1. SrCoO6I [P312, trigonal], keeping the SrRhO6I lattice: DFT (PBEsol) calculated min. direct gap 1.077 eV